Computed values

When Na5Cm4Si4O17 (I-4) is calculated with r2SCAN, the distance between the nearest silicon and oxygen atoms is 1.63 Å, the minimum Cm–O interatomic distance is 2.32 Å and the distance between the nearest sodium and oxygen atoms is 2.38 Å.